{"compound": "BaGeO3 (barium germanate)", "space_group": "P-1", "method": "a learned potential, on a structure that the potential relaxed and DFT didn't", "volume by a learned potential, on a structure that it relaxed and DFT didn't [Å³ per atom]": 17.69, "formation energy by a learned potential, on a structure that it relaxed and DFT didn't [eV per atom]": -2.597, "energy above rivals by a learned potential, on a structure that it relaxed and DFT didn't [meV per atom]": 59}